Calculated properties

hexagonal La2O3 (space group P-3m1), Y on La's site, charge -1, spin 1/2, about Cs symmetry, nucleus: Y with 7 O at 2.22 to 2.95 Å, part of the defect, 5.22 Å from the atom with the most spin / r²SCAN on HSE06 geometries (remark: hardly checked against measurements for such a metal; the defect's images may have set the spin's place; the isotropic part lacks core polarization) / A_iso(⁸⁹Y): 3.09 MHz / anisotropic ⁸⁹Y hyperfine parameter b (A∥ = a + 2b): -0.79 MHz
α-cristobalite SiO2(101) with a single-silanol density of 4.9 nm⁻², band of the antisymmetric Mo-Cl stretch of Cl bonded to Mo (one mode per cell) at the reacting site after the step O-H* + MoCl5 → O-MoCl4* + HCl, 1.6 nm² cell / r²SCAN+rVV10 (remark: the product may have lower forms) / mean bond length ⟨r⟩ of the stretching bonds: 2.246 Å / bond-projected interatomic force constant in Cartesian coordinates: 14.7 eV/Å²
Ru(0001) surface with a 1/4 ML p(2×2) oxygen adlayer in hcp hollow sites, surface Ru atom (bonded to 9 Ru, and to Br of the adsorbate; 1.2 Å below the adsorbate-free surface's top heavy atom; one of 2 alike) beside reacted TiBr4 (split into Br3Ti (on O and Ru) and Br (on Ru)), coverage 0.99 per nm² / r²SCAN on r²SCAN+rVV10 geometries (remark: other products may be lower) / ground-state Bader charge of Ru: 0.06 e / q_Bader(Ru) with the core hole (hole charge included): -0.23 e / range (max − min) of Ru 3d5/2 shifts over like atoms in the initial-state approximation: 0.25 eV
Co substituting for Al at the Σ9 (221)[1-10] symmetric tilt grain boundary in CsCl-type NiAl, one solute atom per 0.74 nm² / PBEsol (remark: not checked against measurements) / segregation energy at the most stable site, relative to a substitutional site in bulk NiAl (negative = favorable segregation): -0.29 eV
reaction Ni(CH2CHCH2)(Cp)* → Ni(cyclo[CCHCHCHCH])(CH2CHCH2)* + H* on Ni-terminated δ-Ni2Si(100) (axes b < a < c) precovered with 2.9 N(CH3)2 per nm², 1.05 nm² cell / r²SCAN+rVV10//rev-vdW-DF2 (remark: the same calculation in rev-vdW-DF2 missed its lab check on clean surfaces' barriers; the layer rearranges into a higher form than its reference, and a lower one may exist) / ETS relative to the gas-phase reactant: -0.72 eV
one adsorbed Ta atom on an Rh(110) substrate / transition-state theory on RPBE with PBEsol's prefactor (remark: the same calculation in r2SCAN+rVV10 missed its lab check on barriers; the adatom is metastable, as it's lower once it enters or rearranges the surface) / Γ_hop per path in the second easiest direction at 25 °C: 1.6e-21 s⁻¹ / Γ_hop per path in the second easiest direction at 100 °C: 6.5e-15 s⁻¹ / Γ_hop per path in the second easiest direction at 250 °C: 2.2e-07 s⁻¹ / Γ_hop per path in the second easiest direction at 400 °C: 0.0034 s⁻¹
surface reaction CH3CH(CH3)OH_ads → CH3C(CH3)OH_ads + H_ads on Ir(111) with 7.8 × 10¹⁴ cm⁻² of preadsorbed CO, 1.03 nm² cell / optB88-vdW//rev-vdW-DF2 (remark: the same calculation in rev-vdW-DF2 missed its lab check on clean surfaces' barriers; the layer rearranges into a higher form than its reference, and a lower one may exist; the barrier may be too high, as the path starts above the reactants' lowest state; the barrier may be too low, as DFT didn't follow the whole path) / reaction barrier measured from the adsorbed reactant: 0.74 eV
reaction Si3H8* → SiH3SiH2SiH2* + H* on Si-terminated Mo3Si(110) precovered with 3.0 CO per nm², 1.35 nm² cell / rev-vdW-DF2 (remark: this method missed its lab check on clean surfaces' barriers) / transition-state energy relative to the separately adsorbed products: 0.22 eV / ETS relative to the gas-phase reactant: -1.95 eV / transition-state energy relative to that on the clean surface, both referenced to the gas phase: 0.04 eV
pristine (001) facet of monoclinic-phase ZrO2, ordered monolayer of the amine C10H6F17N (R-NH2 → RNH2*, R = 1H,1H,2H,2H-perfluorodecyl), 3.73 molecules per nm², 1 per cell / BEEF-vdW on rev-vdW-DF2 geometries (remark: not checked against measurements; the surface may rebuild to a lower form) / reaction energy per molecule relative to the uncoated surface and gas-phase molecules (negative = favorable): -1.86 eV
hexagonal gallium(III) nitride, substitutional palladium impurity at the gallium site, charge +1, spin 1, about C3v symmetry, nucleus: N with 1 Pd at 1.97 Å and 3 Ga at 2.00 Å, 1.97 Å from the atom with the most spin / HSE06 / ¹⁴N HFC principal value Aii (lowest in magnitude): -2.70 MHz / nitrogen-14 hyperfine interaction tensor eigenvalue with the middle absolute value: 3.20 MHz / largest-magnitude principal component of the nitrogen-14 hyperfine interaction: 3.20 MHz / core-polarization contribution to the ¹⁴N isotropic hyperfine coupling constant: -0.06 MHz
amorphous Ga-Zn oxide (Ga:Zn = 1:1), O atom (bonded to 1 Ga and 2 Zn; 3.39 Å from the defect) at an O vacancy (charge 0; the missing O was bonded to 2 Ga and 1 Zn; nearest metals Ga at 1.5 Å, Ga at 1.7 Å, Ga at 3.5 Å, Ga at 3.6 Å and Zn at 3.6 Å) / HSE06 on r²SCAN geometries (remark: such values missed their lab check; a learned potential made the glass; includes a lasting rearrangement of the glass) / ¹⁷O C_Q: 4.76 MHz
oxidation of the Ge–Si bond in Ge(OH)3-SiH3 (a cluster model of SiGe) by aqueous H2O2 in the presence of HF, 3 further explicit waters, etchant at 1 mol/L, its parts already together, multistep oxidation / r²SCAN-D4/SMD//B3LYP-D4 (remark: this method missed its lab check; no saddle was found, so a constrained structure stands in for it) / G(TS2) − G(separated reactants) for the Ge–Si bond-breaking step at 25 °C: 26.5 kJ mol⁻¹
Br-doped HfS2 (P3̅m1), 1.04% Br_S, 3.1×10²⁰ cm⁻³, bulk layered crystal, periodic array of neutral dopants, at the undoped r2SCAN+rVV10 lattice, no spin-orbit coupling / TASK on r²SCAN+rVV10 geometries (remark: not checked against measurements) / band velocity at EF normalised to the undoped value after correction for band folding by the dopant array: 0.97 / spectral weight retained by the unfolded band at EF: 77 % / fraction of the band's weight on bromine at the Fermi surface: 0.2 % / contribution of the replaced host atom to the band at the Fermi surface before doping: 0.2 %
Au impurity at the Sigma 3 (112) symmetric tilt boundary about [1-10] in bcc Mo, one solute atom per 0.73 nm² / PBEsol (remark: only its sign in r2SCAN was checked against measurements) / ΔW_sep per solute atom (Rice-Wang), solute at the most stable site of either fracture surface, negative for embrittlement: -1.43 eV
gas-phase ligand-exchange reaction SiF4 + SiH2Cl2 → SiHF3 + SiHCl2F / transition-state theory with Eckart tunneling on PW6B95-D3(BJ)//ωB97X-D3(BJ) (remark: not checked against measurements) / log10 rate constant (cm3 molecule-1 s-1, 100 °C, high-P limit): -37.0 / log10 rate constant (cm3 molecule-1 s-1, 200 °C, high-P limit): -32.1 / log10 rate constant (cm3 molecule-1 s-1, 300 °C, high-P limit): -28.9 / log10 rate constant (cm3 molecule-1 s-1, 400 °C, high-P limit): -26.7
gas-phase ligand exchange Ir(acac)(cod) + TiCl4 → Ir(cod)Cl + Ti(acac)Cl3, acac: acetylacetonate, cod: 1,5-cyclooctadiene / r²SCAN-D4//ωB97X-D3(BJ) (remark: not checked against measurements) / relative enthalpy ΔH of the singlet TS in step 1 of 2 at 298 K (separated reactants as zero): -20.3 kJ mol⁻¹
monoclinic hafnia, complex formed by a substitutional tantalum impurity at the hafnium site and a substitutional lutetium impurity at the hafnium site, charge +1, spin 1/2, about C1 symmetry, nucleus: Ta with 7 O at 1.91 to 2.21 Å, part of the defect, 3.71 Å from the atom with the most spin / r²SCAN on HSE06 geometries (remark: transition-metal guests' couplings missed their lab check; the isotropic part lacks core polarization; in a test radical the isotropic part was over 25% off the all-electron value) / ¹⁸¹Ta anisotropic hyperfine parameter b (A∥ = a + 2b): 0.09 MHz
initially clean Ge(100)-p(2×2) with buckled dimers after adsorption of 1.6 I atoms per nm², reaction HI(g) → I(surface) + 1/2 H2(g), 1.28 nm² cell / RPBE//r²SCAN+rVV10 (remark: r2SCAN+rVV10 missed its lab check on metals) / avg. reaction energy, zero to current coverage: -1.16 eV
amorphous In-Zn oxide (In:Zn = 2:1), O atom (bonded to 2 In and 2 Zn; 2.76 Å from the defect) at an O vacancy holding two H (charge +2; as one H on metal and a hydroxyl; the missing O was bonded to 2 In and 2 Zn; nearest metals Zn at 2.2 Å, In at 2.2 Å, Zn at 2.3 Å, In at 2.6 Å and In at 2.9 Å) / LAK on r²SCAN geometries (remark: such values missed their lab check; a learned potential made the glass; includes a lasting rearrangement of the glass) / ¹⁷O C_Q: -2.87 MHz
amorphous mixed oxide of indium, gallium and zinc in the atomic proportions 1:3:2, Zn atom (bonded to 4 O at 1.90 to 2.10 Å), defect-free, quenched sample 6 / r²SCAN with semicore states (remark: such values missed their lab check; a learned potential made the glass) / ⁶⁷Zn NMR quadrupolar coupling parameter C_Q: 25.1 MHz
gaseous SbH(tBu)2, name: bis(tert-butyl)hydridoantimony / binary-encounter-Bethe (BEB) theory on G0W0 levels//ωB97X-D3(BJ) (remark: not checked against measurements) / total electron-impact ionization cross section at 70 eV: 29.5 Å² / total electron-impact ionization cross section at 100 eV: 28.1 Å² / total electron-impact ionization cross section at 200 eV: 21.6 Å² / total electron-impact ionization cross section at 500 eV: 12.4 Å² / total electron-impact ionization cross section at 1000 eV: 7.42 Å²
ZB AlN containing 8.33% gallium and 8.33% lutetium (cation basis), stress-free, one quasi-random Al40Ga4Lu4N48 cell / PBEsol (remark: not checked against measurements) / a: 4.445 Å
dissociation of adsorbed AlH(CH3) into adsorbed AlH and CH3 on the Al-terminated Ni2Al3(10-11) surface / harmonic transition-state theory on r²SCAN+rVV10//rev-vdW-DF2 (remark: the same calculation in rev-vdW-DF2 missed its lab check on barriers) / log₁₀ of the forward rate constant kf (s⁻¹) at 200 °C: 6.4 / log₁₀ of the forward rate constant kf (s⁻¹) at 300 °C: 7.4 / log₁₀ of the forward rate constant kf (s⁻¹) at 400 °C: 8.1 / log10 of the reverse rate constant in s⁻¹ at 300 °C, per site at unit coverages: 6.2
[WO2(C4H3O5)(OH)]2- (solvent: water), octahedral, singlet, ligand bound by 1 alcohol O and 2 carboxyl O; ligand, in any protonation state: L-malate / B3LYP-D4/C-PCM with 12 explicit outer waters / average tungsten–alcohol O bond length: 1.975 Å / W–O(ligand carboxyl) bond distance (mean): 2.249 Å / average W=O bond length: 1.751 Å / mean W–O(hydroxo) distance: 1.923 Å / H-bond count with outer waters (solute as donor): 1 / total number of HBs accepted from the outer solvating waters: 10